A surface Hf atom (bonded to 6 O, and to O of the adsorbate; 2.0 Å below the adsorbate-free surface's top heavy atom) beside intact adsorbed MoO2Cl2 on (1̄11) face of monoclinic-phase HfO₂ hydroxylated to 2.3 terminal and 2.3 bridging OH nm⁻² with 2.3 coadsorbed H₂O nm⁻² (adsorbed at an areal density of 0.76/nm²) was studied in r2SCAN ΔSCF on r2SCAN+rVV10 geometries (remark: its lab check passed, but had no case like this; its calibration, in a metal, may not carry over; a bond of the surface opens; less sure for a transition metal in a compound), where its Hf 4f7/2 BE (vs. E_vac of the adsorbate-free surface, one-point calibration to experiment) equals 21.07 eV.
A Hf atom (in C7H11HfN; bonded to N and 5 C, and to 3 O of the surface) of the adsorbed product of the step O-H* + O-Hf(C5H5)(NMe2)2* → (O)2Hf(C5H5)(NMe2)* + HNMe2 (earlier: HfCp(NMe2)3 binds at O-H and loses NMe2 as HNMe2) on hydroxylated m-ZrO₂(001) at a bridging OH coverage of 7.5 nm⁻² (adsorbed at an areal density of 0.93/nm²) was studied in PBEsol ΔSCF on r2SCAN+rVV10 geometries (remark: its lab check passed, but had no case like this; its calibration, in a metal, may not carry over; the product may have lower forms; less sure for a transition metal in a compound), where its Hf 4f7/2 BE (vs. E_vac of the adsorbate-free surface, one-point calibration to experiment) equals 20.89 eV.
A Hf atom (bonded to 11 C and O, and to F of the surface) of intact adsorbed Hf(MeCp)2Me(OMe) on F/a-SiO₂ at 4.1 F atoms nm⁻² (adsorbed at an areal density of 0.69/nm²) was studied in PBEsol ΔSCF on r2SCAN+rVV10 geometries (remark: its lab check passed, but had no case like this; one small patch, and a learned potential made the glass; the surface is metastable, as it has a lower form; partly dissociated, with a bond stretched by over 18%; its calibration, in a metal, may not carry over; less sure for a transition metal in a compound), where its Hf 4f7/2 BE (vs. E_vac of the adsorbate-free surface, one-point calibration to experiment) equals 21.56 eV.
Within HSE06 ΔSCF on r2SCAN+rVV10 geometries, a Hf atom (bonded to 4 Br, and to 2 N of the surface) of intact adsorbed HfBr4 on amorphous Si₂N₂O slab with 1.7 NH₂/nm², 3.4 OH/nm² and 3.4 NH/nm² on its surface (adsorbed at an areal density of 0.85/nm²) (remark: its lab check passed, but had no case like this; one small patch, and a learned potential made the glass; the surface is metastable, as it has a lower form; its calibration, in a metal, may not carry over; less sure for a transition metal in a compound) is found to have a Hf 4f7/2 BE (vs. E_vac of the adsorbate-free surface, one-point calibration to experiment) of 22.13 eV.